Simulation summary

Crystal, System, Functional, Remark, "Segregation energy of Dy from the film's middle, negative if favorable [eV per Dy]"
"free-standing HfO2 slab (parent phase: polar orthorhombic Pca21, orientation: (100), cation layers: 6)", "polar axis c, 1×2 cell, bare, doped with 2 Dy for Hf and 1 O vacancy per 51 Å² cell, dopants in the outermost cation layer", one-shot HSE06 on r2SCAN+rVV10 orbitals and geometries, the same calculation in r2SCAN+rVV10 missed its lab check; the doped film is only metastable; the doped film is only metastable with the dopants in the middle; includes a rearrangement of a face with the dopants in the middle, -0.528